Calculated properties

3C-SiC, defect pair of phosphorus on the silicon site and the silicon vacancy (P_{Si}–V_{Si}), 3C polytype, charge -1, spin 1, about Cs symmetry, nucleus: Si with 4 C at 1.82 to 1.91 Å, 1.82 Å from the atom with the most spin, mean of 2 alike by PBEsol on HSE06 geometries -> site spin magnetisation (Voronoi-cell integration) 0.008 electrons
quartz (SiO2) [P3221], defect pair of carbon on the oxygen site and an interstitial copper atom (C_{O}–Cu_{i}), charge +2, spin 1/2, about C1 symmetry, nucleus: Si with 3 O at 1.59 to 1.60 Å and 1 C at 1.85 Å, 1.85 Å from the atom with the most spin by hybrid DFT (HSE06) (remark: may be spin-contaminated) -> site spin magnetisation (Voronoi-cell integration) 0.014 electrons, s-orbital spin population in the atom's PAW sphere -0.004 electrons, N_p↑ − N_p↓ in the atom's PAW sphere -0.005 electrons, d-orbital spin population in the atom's PAW sphere 0.006 electrons
beta-Si3N4, palladium on the silicon site (Pd_{Si}), charge -1, spin 3/2, about Cs symmetry, nucleus: Pd with 4 N at 1.95 to 2.03 Å, part of the defect and with the most spin by r²SCAN on HSE06 geometries (remark: the ground state is unsure) -> site spin magnetisation (Voronoi-cell integration) 1.478 electrons
monoclinic ZrO2, defect pair of tantalum on the zirconium site and an interstitial hydrogen atom (Ta_{Zr}–H_{i}), charge +1, spin 1/2, about C1 symmetry, nucleus: Zr with 7 O at 2.05 to 2.28 Å, 3.43 Å from the atom with the most spin by DD-PBE0 on HSE06 geometries (remark: this charge is never the stable one) -> site spin magnetisation (Voronoi-cell integration) 0.006 electrons
rutile SnO2 [P42/mnm], Ni on Sn's site, charge -1, spin 3/2, about D2h symmetry, nucleus: Sn with 6 O at 2.05 to 2.09 Å, 3.67 Å from the atom with the most spin, mean of 4 alike by hybrid DFT (HSE06) (remark: the ground state is unsure) -> site spin magnetisation (Voronoi-cell integration) 0.001 electrons, d-orbital spin population in the atom's PAW sphere 0.002 electrons, f-orbital spin population in the atom's PAW sphere 0.001 electrons
monoclinic HfO2 [P21/c], defect pair of aluminum on the hafnium site and an interstitial lithium atom (Al_{Hf}–Li_{i}), charge +1, spin 1/2, about C1 symmetry, nucleus: Hf with 7 O at 2.06 to 2.21 Å, 3.19 Å from the atom with the most spin by hybrid DFT (HSE06) -> site spin magnetisation (Voronoi-cell integration) -0.005 electrons, d-orbital spin population in the atom's PAW sphere -0.004 electrons
zinc blende GaAs, interstitial iron atom (Fe_{i}), charge +2, spin 2, about C3v symmetry, nucleus: Fe with 4 As at 2.48 to 2.61 Å and 6 Ga at 2.86 to 3.00 Å, part of the defect and with the most spin by PBEsol on HSE06 geometries -> site spin magnetisation (Voronoi-cell integration) 2.921 electrons
HfZrO4 [Pc], Ta on Hf's site next to a vacancy of O, polar orthorhombic phase, Hf and Zr in alternate (001) planes, charge 0, spin 1/2, on the O site with 2 Hf and 2 Zr at a mean 2.19 Å, about C1 symmetry, nucleus: Hf with 7 O at 2.04 to 2.25 Å, 3.51 Å from the atom with the most spin by r²SCAN on HSE06 geometries -> site spin magnetisation (Voronoi-cell integration) 0.003 electrons
cubic Y2O3, defect pair of aluminum on the yttrium site and hafnium on the yttrium site (Al_{Y}–Hf_{Y}), charge 0, spin 1/2, on the Y site with 6 O at a mean 2.28 Å and the Y site with 6 O at a mean 2.28 Å, about C1 symmetry, nucleus: Hf with 6 O at 2.00 to 2.20 Å, part of the defect, 5.19 Å from the atom with the most spin by hybrid DFT (HSE06) -> site spin magnetisation (Voronoi-cell integration) 0.004 electrons, d-orbital spin population in the atom's PAW sphere 0.003 electrons
C [Fd-3m], defect pair of a substitutional aluminum impurity and the carbon self-interstitial (Al_{C}–C_{i}), charge 0, spin 1/2, about C1 symmetry, nucleus: C with 4 C at 1.48 to 1.60 Å, 2.16 Å from the atom with the most spin by r²SCAN on HSE06 geometries -> site spin magnetisation (Voronoi-cell integration) 0.043 electrons
diamond cubic Si, defect pair of a substitutional gold impurity and an interstitial manganese atom (Au_{Si}–Mn_{i}), charge 0, spin 2, about Cs symmetry, nucleus: Si with 3 Si at 2.33 to 2.38 Å, 1 Au at 2.47 Å and 1 Mn at 2.73 Å, 2.73 Å from the atom with the most spin, mean of 2 alike by hybrid DFT (HSE06) (remark: sensitive to the k-mesh) -> site spin magnetisation (Voronoi-cell integration) -0.124 electrons, s-orbital spin population in the atom's PAW sphere -0.009 electrons, N_p↑ − N_p↓ in the atom's PAW sphere -0.052 electrons, d-orbital spin population in the atom's PAW sphere 0.002 electrons
rutile TiO2, technetium on the titanium site (Tc_{Ti}), charge 0, spin 3/2, about D2h symmetry, nucleus: Ti with 6 O at 1.93 to 2.00 Å, 2.98 Å from the atom with the most spin, mean of 2 alike by hybrid DFT (HSE06) -> site spin magnetisation (Voronoi-cell integration) 0.010 electrons, s-orbital spin population in the atom's PAW sphere 0.002 electrons, N_p↑ − N_p↓ in the atom's PAW sphere 0.001 electrons, d-orbital spin population in the atom's PAW sphere 0.008 electrons